Simulation summary

r2SCAN predicts that a H–Bi defect pair (H_i–Bi_Ge) in Ge-I (using measured cell parameters, net charge 0) has a Bader charge of Ge (one atom 0.7 Å from the defect's centre) of 0.24 e, a Bader charge of Ge (mean over 3 atoms 2.5 Å from the defect's centre) of -0.01 e, a Bader charge of Ge (mean over 3 atoms 4.0 Å from the defect's centre) of 0.04 e, a Bader charge of Ge (mean over 3 atoms 4.3 Å from the defect's centre) of -0.04 e, a Bader charge of Ge (mean over 3 atoms 4.6 Å from the defect's centre) of 0.01 e and a Bader charge of Ge (one atom 4.8 Å from the defect's centre) of 0.00 e. r2SCAN on r2SCAN+rVV10 geometries gives a surface Ge atom (bonded to 3 Si, and to Zn of the adsorbate; 0.1 Å below the adsorbate-free surface's top heavy atom) beside intact adsorbed ZnEt2 on pristine Si0.5Ge0.5(100) with buckled dimers in a p(2×2) arrangement (adsorbed at an areal density of 0.82/nm²) (remark: one random arrangement of the alloy; at best metastable, as a reacted form is lower) a Bader charge of Ge (ground state) of -0.11 e and a Bader charge of Ge (with the core hole, counting its charge) of -0.54 e.